First-principles data

We ran r2SCAN+U+rVV10 on Mn2CaCsBr8 (space group P-3) and found that its Mn atomic magnetic moment μ(Mn) is 4.28 μB.
We ran r2SCAN+rVV10 shifted to the HSE06 gap on C12H24N2O6S2V (space group P1) and found that its photon energy at which the direct absorption coefficient reaches 1 μm⁻¹ is 4.97 eV, its theoretical E_onset − Eg is 0.82 eV, its photon energy at which the direct absorption coefficient reaches 10 μm⁻¹ is 5.82 eV, its optical absorption coefficient for vertical transitions at a wavelength of 589 nm is 0.00 per μm and its limiting efficiency of a 0.5-micrometre-thick solar cell based on the direct absorption spectrum is 0.0 %.
When SrScZn2Ga2 (space group P-3m1) is calculated with r2SCAN, the 450 nm reflectance is 50 %, the 550 nm reflectance is 50 %, the 633 nm reflectance is 57 % and the 650 nm reflectance is 57 %.
We ran r2SCAN on Sc6O (space group Pnma) (remark: metallic, and in good metals electrons carry most of the heat) and found that its ratio of bulk modulus to shear modulus is 1.88, its longitudinal speed of sound is 6.14 km/s, its transverse elastic wave velocity vt is 3.43 km/s, its Debye sound velocity vD is 3.81 km/s, its characteristic Debye temperature Θ is 412 K and its κL,min is 0.95 W m-1 K-1.
When NbZrMnO6 (space group P42nm) is calculated with r2SCAN+U shifted to the HSE06 gap, the refractive index perpendicular to the c axis at 589 nm is 2.23 and the real part of the refractive index for E ∥ c at 589 nm is 2.45.
When CaSr2As2 (space group Ibam) is calculated with r2SCAN+rVV10, the mean atomic volume is 32 A^3/atom.
We ran r2SCAN on AgYSe2 (space group P-421m) and found that its band-gap shift per unit pressure is -11.7 meV/GPa, its theoretical volumetric deformation potential of the energy gap is 0.68 eV, its theoretical logarithmic volume derivative of the minimum direct bandgap is 0.68 eV and its bulk modulus −V(∂P/∂V) is 58.6 GPa.
When MnBaO2At (space group Cmcm) is calculated with r2SCAN+U+rVV10, the electric field gradient (EFG) Vzz at astatine nuclei is 26.3 ×10²¹ V/m² and the EFG asymmetry parameter η at the At site is 0.24.
When MgAg2Li2Cl6 (space group C2/m) is calculated with HSE06, the theoretical smallest direct gap is 4.81 eV and the theoretical SOC-corrected band gap is 4.46 eV.
We ran r2SCAN on Cm(CN2)Cl (space group P21/m) and found that its average electron effective mass is 15.00 mₑ.
When Heusler InAu2Sm is calculated with r2SCAN, the minimum gold–indium bond distance d_min is 3.04 angstrom and the minimum samarium–gold bond distance d_min is 3.04 angstrom.
When C14H13N3O3S (space group P21) is calculated with r2SCAN+rVV10, the conduction-band effective mass along b is 1.9 mₑ and the conduction-band effective mass along a is 26 mₑ.
We ran r2SCAN on UKO3Br (space group Cmcm) and found that its electron effective mass along c is 6.6 mₑ.
When Bi3LiO4Br2 (space group Amm2) is calculated with r2SCAN, the absolute value of eQV_zz/h at the oxygen nucleus is 3.57 MHz and the highest O NQR frequency is 1.07 MHz.
When Ni12As5 (space group I4/m) is calculated with r2SCAN, the Fermi-level DOS projected onto Ni 3d orbitals (per eV per Ni atom) is 0.62, the Fermi-level DOS projected onto As 4s orbitals (per eV per As atom) is 0.049 and the Fermi-level DOS projected onto As 4p orbitals (per eV per As atom) is 0.35.
When CrP2Se6 (space group R3) is calculated with r2SCAN+rVV10, the elastic constant C15 is 2.3 GPa.
When CsBiZnTe3 (space group Cmcm) is calculated with r2SCAN+rVV10, the hole effective mass along a is 0.34 mₑ, the hole mass parallel to the c-axis is 0.58 mₑ and the mh* (∥ b) is 0.91 mₑ.
When Ir3LaRa4O12 (space group C2/m) is calculated with r2SCAN, the average Bader volume of Ra is 26.5 Å^3, the average Bader volume of La is 17.2 Å^3, the average Bader volume of Ir is 11.5 Å^3 and the average Bader volume of O is 13.3 Å^3.
When Ac2Pb2O7 (space group Fd-3m) is calculated with r2SCAN, the minimum lead–oxygen bond distance d_min is 2.20 angstrom and the minimum actinium–oxygen bond distance d_min is 2.43 angstrom.
When SrPtAl (space group Pnma) is calculated with r2SCAN, the average Bader volume of Sr is 18.7 Å^3, the average Bader volume of Pt is 36.8 Å^3 and the average Bader volume of Al is 12.8 Å^3.
When Fe3MnV4 (space group P4/mmm) is calculated with r2SCAN, the vanadium 3d occupation number per atom is 3.9, the occupied V 3d band center relative to the Fermi level is -2.31 eV, the manganese 3d occupation number per atom is 5.8, the occupied Mn 3d band center relative to the Fermi level is -2.75 eV, the iron 3d occupation number per atom is 6.7 and the occupied Fe 3d band center relative to the Fermi level is -3.25 eV.
We ran r2SCAN on IrMoNb2 (space group P4/mmm) and found that its spectral width of the indefinite-permittivity range is 0.00 eV and its average interband contribution to Im(ε) in the 800–2500 nm range is 55.
When SrNbO3 (space group R-3c) is calculated with r2SCAN, the density of states at the Fermi level is 0.25 per eV per atom.
When Al2CoFe (space group I4/mmm) is calculated with r2SCAN, the imaginary part of the interband dielectric function at 3 eV is 11 and the imaginary part of the interband dielectric function at 5 eV is 9.9.
When SiC3H9Cl (space group P21/m) is calculated with r2SCAN+rVV10 shifted to the HSE06 gap, the real part of the refractive index for E ∥ c at 589 nm is 1.56, the index of refraction along b at a wavelength of 589 nm is 1.57 and the a-axis refractive index at 589 nm is 1.61.
When C18H6Mg3O12 (space group R-3) is calculated with r2SCAN+rVV10 shifted to the HSE06 gap, the n(0) is 1.84, the electronic dielectric constant is 3.38, the index of refraction n for 589 nm light is 1.89, the birefringence in the long-wavelength limit is 0.429, the 589 nm birefringence is 0.485 and the Abbe number Vd is 21.
We ran HSE06 on Sr3Ba3As4P2 (space group P-62m) and found that its theoretical smallest direct gap is 1.32 eV and its theoretical SOC-corrected band gap is 0.88 eV.
When Zn2AgTi (space group Fm-3m) is calculated with r2SCAN, the average Bader volume of Ti is 11.6 Å^3, the average Bader volume of Ag is 18.8 Å^3 and the average Bader volume of Zn is 15.3 Å^3.
When Sc2BiN (space group P4/nmm) is calculated with r2SCAN, the average Bader volume of Sc is 11.0 Å^3, the average Bader volume of Bi is 40.9 Å^3 and the average Bader volume of N is 14.8 Å^3.
When Mo2NpO6 (space group P42/mnm) is calculated with r2SCAN+U, the density of states at the Fermi level is 0.19 per eV per atom.
We ran r2SCAN on Ca2Zn4Ga3Al (space group P-4m2) and found that its imaginary part of the interband dielectric function at 0.5 eV is 30, its imaginary part of the interband dielectric function at 0.75 eV is 23, its imaginary part of the interband dielectric function at 1 eV is 15, its imaginary part of the interband dielectric function at 1.25 eV is 11, its imaginary part of the interband dielectric function at 1.5 eV is 12 and its imaginary part of the interband dielectric function at 2 eV is 22.
We ran r2SCAN+rVV10 on MgYLa2Te5 (space group Cmc21) and found that its bare plasma frequency ωpl is 1.94 eV, its root mean square (RMS) electron velocity on the Fermi surface is 4.04 ×10⁵ m/s, its λ × ρ0 is 56.3 ×10⁻¹⁶ Ω m², its minimum unscreened plasma frequency is 0.62 eV, its maximum plasma frequency is 2.48 eV and its electrical resistivity times electron mean free path (ρ·λ) for transport along the best axis is 34.5 ×10⁻¹⁶ Ω m².